{"compound": "Mg2Al2S2Se3", "system": "neutral vacant Se site (6-fold site) in a sheet, cell size N_atoms = 36", "method": "LDA", "ionization energy [eV]": 3.3}